Q: What does RPBE on rescaled r²SCAN geometries give for an unsupported nanowire of diameter 1.05 nm with its axis along [100], made of NiSi2 (Fm-3m) (wire stoichiometry Ni12Si24, 36 atoms in the 1D unit cell) (remark: not checked against measurements)?
A: The energy per atom relative to the bulk crystal at 0 K is 0.368 eV atom⁻¹ and the surface excess energy based on nominal area at 0 K is 1.15 J/m^2.